DFT results

Compound  Symmetry  System  Theory  Remark  Top optical phonon [cm-1]
Ti-Nb-Ru-Ga compound TiNbRu3Ga  No. 38  +3% uniaxial strain along [001]  DFT-PBEsol  without LO-TO splitting  268
Ag-Ni-In-Bi compound AgNiIn2Bi2  No. 22  -  PET-OMat-S (machine-learned potential)  without LO-TO splitting  141
Zn8SeTe7  P-4m2  -  DFT-r2SCAN  without LO-TO splitting  194
Sc-Li-Zn compound Sc3Li2Zn  No. 123  -  MACE-MPA-0 (machine-learned potential)  without LO-TO splitting  325
Zr4CN  Cmmm  -  PET-OMAD-S (machine-learned potential)  without LO-TO splitting  590
Pd-Sn compound Pd7Sn  No. 225  -  GFN1-xTB (tight binding)  without LO-TO splitting  221
RbMgH2F  P4/mmm  -  DFT-PBEsol  without LO-TO splitting  1097
ordered W1.5Mo0.5Ru  No. 123  -  HSE12s  without LO-TO splitting  257
LaCr2Si2C  No. 123  -1% uniaxial strain along [001]  SevenNet-0 (machine-learned potential)  without LO-TO splitting  384
Li5PSe  No. 123  -  MACE-MPA-0 (machine-learned potential)  without LO-TO splitting  445
ordered In0.875Al0.125P  No. 160  -  DFT-PBEsol  without LO-TO splitting  433
Sc-Ti-Zn compound Sc2TiZn3  No. 65  -  MACE-MPA-0 (machine-learned potential)  without LO-TO splitting  216